Calculated properties

Formula; Symmetry; Case; Theory; Average outward relaxation of the first-neighbor shell around the defect [angstrom]; Maximum host-atom displacement Δr_max [angstrom]
Hf2CO; R-3m; point defect V_O⁰, 28-atom supercell; r²SCAN; -0.031; 0.088
Pt2Ga3; P-3m1; point defect V_Ga⁰ (6-fold site), 30-atom supercell; r²SCAN; 0.004; 0.136